Crystal; Space group; System; Method; Result
Cs2B3C13; P6/mmm; -; r²SCAN; computed band gap 0.00 eV
Sr11Ta3O18; P321; -; r²SCAN; magnetic moment 0.00 μB per atom
Na₇Ti₁₂O₂₈; Pm, #6; -; r²SCAN; volume 12.4 Å³ per atom
Cu3Au-type ZrIr₃; -; element: Ir; r²SCAN; "surface energy of the lowest termination of the easiest face 2.59 J/m²; work function of the lowest termination of the easiest face 4.70 eV; share of Ir in the easiest face as seen from above 74 %"
AgIn3As2Te2; P-4m2; -; r²SCAN+rVV10; bulk modulus 51 GPa
Rh2TiTe6; P-31m; -; r²SCAN+D4; magnetic moment 0.00 μB per atom
Ga₂GeS; I4̄2d, #122; (102) slab; r²SCAN; surface energy 0.72 J/m²
Li2SnO3; C2/c; -; r²SCAN; volume 9.7 Å³ per atom